GaCrWO₆ (gallium chromium tungsten oxide) [No. 102] | r2SCAN+U | ρ 7.14 g cm⁻³ | energy relative to competing phases 17 meV atom⁻¹